Calculated properties

Task: estimate the SevenNet-0 (machine-learned potential) result for Ag4 Co1 Cu1 W2 (space group P4/mmm).
Answer: lowest Γ-point phonon frequency excluding acoustic modes (imaginary reported as negative) -71.56 1/cm

Task: estimate the DFT-PBEsol result for Cl6 K1 Na2 Y1 (space group R3).
Answer: lowest Γ-point phonon frequency excluding acoustic modes (imaginary reported as negative) 62.24 1/cm

Q: What does DFT-PBEsol give for Ti2Pd3Au4 (space group C2/m)?
A: The lowest Γ-point phonon frequency excluding acoustic modes (imaginary reported as negative) is 73.48 1/cm.

Task: estimate the PET-OMat-S (machine-learned potential) result for B1 In1 N2 (space group P3m1).
Answer: lowest Γ-point phonon frequency excluding acoustic modes (imaginary reported as negative) 170.2 1/cm

Task: estimate the MACE-MPA-0 (machine-learned potential) result for Mg2 O8 V3 (space group C2/m).
Answer: lowest Γ-point phonon frequency excluding acoustic modes (imaginary reported as negative) 69.19 1/cm

Task: estimate the HSE03 result for Ni1 Ru3 (space group Imm2).
Answer: lowest Γ-point phonon frequency excluding acoustic modes (imaginary reported as negative) 151.9 1/cm

Q: What does PET-OMat-S (machine-learned potential) give for CoCu (space group P-3m1)?
A: The lowest Γ-point phonon frequency excluding acoustic modes (imaginary reported as negative) is 60.82 1/cm.

Q: What does DFT-PBEsol give for ZrTa2W8 (space group C2/m)?
A: The lowest Γ-point phonon frequency excluding acoustic modes (imaginary reported as negative) is 102.4 1/cm.

Task: estimate the PET-OMat-S (machine-learned potential) result for O3 Ru2 (space group Cmcm).
Answer: lowest Γ-point phonon frequency excluding acoustic modes (imaginary reported as negative) -125.0 1/cm

Task: estimate the MACE-MPA-0 (machine-learned potential) result for Ba1 O6 Os1 Pt1 (space group P-31c).
Answer: lowest Γ-point phonon frequency excluding acoustic modes (imaginary reported as negative) 42.87 1/cm

Q: What does DFT-PBEsol give for P2 Sc1 Ti1 (space group P4/mmm)?
A: The lowest Γ-point phonon frequency excluding acoustic modes (imaginary reported as negative) is 150.2 1/cm.

Q: What does rVV10 give for C$_{18}$H$_{14}$O$_{2}$Te$_{2}$ (space group P-1)?
A: The lowest Γ-point phonon frequency excluding acoustic modes (imaginary reported as negative) is 31.87 1/cm.

Task: estimate the GFN1-xTB (tight binding) result for TiO3 (space group Cmcm).
Answer: lowest Γ-point phonon frequency excluding acoustic modes (imaginary reported as negative) 152.5 1/cm

Task: estimate the PET-OMat-S (machine-learned potential) result for Ge2 Ni1 (space group Fm-3m).
Answer: lowest Γ-point phonon frequency excluding acoustic modes (imaginary reported as negative) 172.9 1/cm

Q: What does MACE-MPA-0 (machine-learned potential) give for In2 La1 Mg1 Ni2 (space group P-3m1)?
A: The lowest Γ-point phonon frequency excluding acoustic modes (imaginary reported as negative) is 67.77 1/cm.

Q: What does MACE-MPA-0 (machine-learned potential) give for Co4 Fe3 Pd1 (space group P-6m2)?
A: The lowest Γ-point phonon frequency excluding acoustic modes (imaginary reported as negative) is 82.62 1/cm.

Q: What does DFT-PBEsol give for YInCO (space group R-3m)?
A: The lowest Γ-point phonon frequency excluding acoustic modes (imaginary reported as negative) is 64.74 1/cm.

Task: estimate the DFT-r2SCAN result for Li2 Nb1 S4 V1 (space group P-6m2).
Answer: lowest Γ-point phonon frequency excluding acoustic modes (imaginary reported as negative) 65.40 1/cm

Task: estimate the HISS result for MgTaPd6 (space group P4/mmm).
Answer: lowest Γ-point phonon frequency excluding acoustic modes (imaginary reported as negative) 99.38 1/cm

Task: estimate the SevenNet-0 (machine-learned potential) result for Cu1 F6 Li3 (space group R3).
Answer: lowest Γ-point phonon frequency excluding acoustic modes (imaginary reported as negative) 129.0 1/cm

Q: What does CHGNet 0.3.0 (machine-learned potential) give for Al1 In2 O6 Ti1 (space group R3)?
A: The lowest Γ-point phonon frequency excluding acoustic modes (imaginary reported as negative) is 103.9 1/cm.

Task: estimate the MACE-MPA-0 (machine-learned potential) result for ordered Cd$_{0.125}$Hg$_{0.875}$S$_{0.75}$Se$_{0.25}$ (space group P3m1).
Answer: lowest Γ-point phonon frequency excluding acoustic modes (imaginary reported as negative) 13.63 1/cm

Q: What does EAM (force field) give for Ag2 Al3 Ni1 (space group P3m1) (remark: doubtful: it relaxed to a cell whose proportions differ from the given one's by over 8%)?
A: The lowest Γ-point phonon frequency excluding acoustic modes (imaginary reported as negative) is 36.12 1/cm.

Q: What does rVV10 give for C10H10Br4 (space group P21/c)?
A: The lowest Γ-point phonon frequency excluding acoustic modes (imaginary reported as negative) is 28.26 1/cm.